## orthorhombic Nb2Mn3Al (space group Cmmm)
PET-OMat-S (machine-learned potential) results
volume: 14.0 Å³/atom

## rhombohedral AgCO3 (space group R-3c), biaxially strained by +1% in the (0001) plane
GGA-PBEsol results
volume: 11.3 Å³/atom